formula	symmetry	system	theory	remark	isotropic ²⁹Si hyperfine coupling a [MHz]	axial ²⁹Si hyperfine coupling b (A∥ = a + 2b) [MHz]
4H-SiC	P63mc	C on Si's site next to F on C's site, 4H polytype, charge 0, spin 1/2, on the hexagonal site of Si and the quasi-cubic site of C, about Cs symmetry, nucleus: Si with 4 C at 1.89 to 1.93 Å, 3.02 Å from the atom with the most spin, mean of 2 alike	PBEsol on HSE06 geometries	the isotropic part lacks core polarization	-21.5	-1.46
diamond cubic Si	Fd-3m	B on Si's site next to Se on Si's site, charge 0, spin 1/2, about Cs symmetry, nucleus: Si with 4 Si at 2.36 Å, 8.07 Å from the atom with the most spin, mean of 2 alike	r²SCAN on HSE06 geometries	probably depends on the cell's size; the isotropic part lacks core polarization	-13.3	-0.37